Calculated properties

## clean ruthenium (0001) surface, reaction Ru(chd)(CO)3 → C9H7O3Ru* + H* (by C-H scission; Ru(chd)(CO)3 = tricarbonyl(1,3-cyclohexadiene)ruthenium) at a full inhibitor layer of butanal (bound by butanal → C4H7O* + ½ H2; 3.8 per nm²), 1.57 nm² supercell
r2SCAN+rVV10 results
remark: not checked against measurements; a product has no bond to the surface, and might desorb; the inhibitors move aside, over an unknown barrier
E(adsorbed products) − E(separated reactants): 0.34 eV

## clean molybdenum (110) surface, reaction [C6H5O]* + MoO2Cl2 → Cl* + [C6H5O]MoO2Cl* at a full inhibitor layer of phenol (bound by phenol → C6H5O* + ½ H2; 2.6 per nm²), 1.54 nm² supercell
r2SCAN+rVV10 results
remark: not checked against measurements
E(adsorbed products) − E(separated reactants): -0.05 eV